DFT results

triclinic Pb2V3O9 (P1, no. 1) / r²SCAN+U shifted to the HSE06 gap / onset of direct absorption at 1 per μm 3.70 eV / calculated onset above band gap 0.68 eV / onset of direct absorption at 10 per μm 4.86 eV / direct absorption at 589 nm 0.00 per μm / efficiency of an ideal solar cell 0.5 μm thick by direct absorption 1.4 %
monoclinic CsGaSnS4 (P21/m, no. 11) / r²SCAN+rVV10 shifted to the HSE06 gap / onset of direct absorption at 1 per μm 3.13 eV / calculated onset above band gap 0.21 eV / onset of direct absorption at 10 per μm 4.32 eV / direct absorption at 589 nm 0.00 per μm / efficiency of an ideal solar cell 0.5 μm thick by direct absorption 3.6 %